Simulation summary

- RaCd2P2 (P-3m1): HSE06 conduction-band effective mass 0.10 m₀
- NbW3Se6Te2 (P3m1), neutral Nb_{Te} (site 1 of 2), 36-atom supercell: r2SCAN+rVV10 average nearest-neighbor outward relaxation at the defect site -0.208 Å, maximum displacement of a host atom from its unrelaxed position 0.214 Å
- Co7Ni2Cu (P3m1): HSE06 near-Fermi-level density of states (DOS, window half-width ≈ 0.4 eV) 0.311 states/eV per atom, spin polarisation near the Fermi level -26.86 %, maximum local spin moment 2.177 Bohr magnetons
- FeNiAl2 (P4/mmm), Au_{Ni}, on 1 of 8 sublattice sites: vdW-DF-cx near-Fermi-level density of states (DOS, window half-width ≈ 0.4 eV) 0.571 states/eV per atom
- A15 Nb3Pt (Pm-3n), Mn substituting for Pt, 1 in 8: vdW-DF2 (remark: doubtful: it includes the strain energy of another functional's geometry) substitution energy E_sub 0.97 eV
- Zn3Al3Ga2 (R-3m): r2SCAN+D3(BJ) (remark: doubtful: it includes the strain energy of another functional's geometry) energy of mixing ΔE_mix (reference states: Zn3Ga5 and Zn3Al5, both in space group R-3m) 8.985 meV/atom
- chalcopyrite zinc silicon arsenide, Hf_{Zn}, doped with 25% hafnium: LDA total spin magnetic moment of the cell 0.000 Bohr magnetons, maximum local spin moment 0.000 Bohr magnetons
- MnPd4Pt (C2/m): BLYP (remark: not the ground state) net magnetization 0.80 μB/atom
- Li2TiO3 (C2/c), neutral Li vacancy (site 2 of 2), 36-atom cell: LDA theoretical max. energy gap near EF 2.539 eV, theoretical energy separation between the highest filled and lowest empty states 0.000 eV
- Bi2InSbTe6, slab cut parallel to the (010) plane, slab thickness of about 10 Å, indexed in the ordered cell, Sb atoms nearest the surface replaced with V: HSE06 vacuum work function 4.34 eV
- Hf5Si3 (P63/mcm), Ru substituting for Si, 1 in 12: PBEsol near-Fermi-level density of states (DOS, window half-width ≈ 0.4 eV) 0.588 states/eV per atom
- Nb4CuGaC2 (P-6m2), (11-20) surface, 7.8 Å film: r²SCAN near-Fermi-level density of states (DOS, window half-width ≈ 0.2 eV) 0.558 states/eV per atom
- InGaF6 (P-31c), neutral V_{F}, 48-atom supercell: r²SCAN average nearest-neighbor outward relaxation at the defect site 0.031 Å, maximum displacement of a host atom from its unrelaxed position 0.194 Å
- V15Ru (Pm-3m), neutral v_{V} (site 1 of 4), ruthenium-rich, 32 atoms/cell: HSE06 (remark: doubtful: it includes the strain energy of another functional's geometry) E_f 2.61 eV
- Ir2Pt2Cu3 (P-1): PBEsol volume per atom 13.4 Å³/atom
- cinnabar (mercury sulfide) (P3221), Ge_{S}, on 1 of 12 sublattice sites: MACE-MPA-0 (machine-learned potential) (remark: doubtful: it includes the strain energy of another functional's geometry) substitution energy E_sub 1.36 eV
- W6PtNi (P4/mmm), Li_{Ni}, on 1 of 4 sublattice sites: r²SCAN near-Fermi-level density of states (DOS, window half-width ≈ 0.4 eV) 0.714 states/eV per atom
- YGa4Al (Pmma), neutral Al_{i}, supercell size: 48 atoms, reference: pure elements: PBEsol (remark: doubtful) E_f 0.02 eV
- YGe2 (Fddd): HSE06 volume per atom 21.7 Å³/atom
- InAlSb2 (P-4m2), neutral Sb_{Al}, supercell size: 32 atoms, reference: pure elements: SOGGA11 E_f 2.19 eV
- Hf5NbN6 (R32), vanadium substitutional on hafnium (site 2 of 2), on 1 of 20 sublattice sites: mTASK near-Fermi-level density of states (DOS, window half-width ≈ 0.4 eV) 0.269 states/eV per atom
- GdCu2O4 (I41/a), N_{O}, on 1 of 16 sublattice sites: r²SCAN (remark: doubtful: it includes the strain energy of another functional's geometry) substitution energy E_sub 3.92 eV
- hexagonal InGaO3, Y_{In}, on 1 of 6 sublattice sites: rev-vdW-DF2 theoretical max. energy gap near EF 1.745 eV, theoretical energy separation between the highest filled and lowest empty states 1.745 eV [lab value: undoped InGaO3 (β-Ga2O3 type, C2/m): band gap 3.3 eV (approximate)]
- BaSrIr2Rh4In8 (P2/m): vdW-DF2 theoretical Eg 0.00 eV
- Hg2SeTe (Pmn21): r²SCAN lattice constant a 4.516 Å, cell parameter along the b axis 9.036 Å, c-axis length 6.373 Å, volumetric mass density 7.760 g/cm3, nearest-neighbor distance averaged over all atoms 2.723 Å, minimum distance between any two atoms 2.680 Å
- SrAg3Ga2 (C2/m), (100) surface, 14.8 Å film: HSE06 vacuum work function 3.26 eV
- InAlBi2 (I-42d), Zn_{In}, on 1 of 8 sublattice sites: MS2 (remark: doubtful: it includes the strain energy of another functional's geometry) substitution energy E_sub 0.44 eV
- Sc3GeS2, slab cut parallel to the (001) plane, approximately 11 Å thick, {110} in cubic notation, with aluminum replacing the outermost scandium: HSE12s theoretical Eg 0.00 eV
- Zn3SeTe2(10-10) surface (P63mc), t_film = 3.6 Å: HSE06 theoretical direct band gap 2.832 eV
- MgCdHgTe3 (Cm): HSEsol theoretical Eg 1.36 eV
- In4As3Sb (Pmm2): HSE06 theoretical energy separation between the highest filled and lowest empty states 0.178 eV
- In5As4Sb (I-4): r²SCAN heat of formation -0.36 eV per atom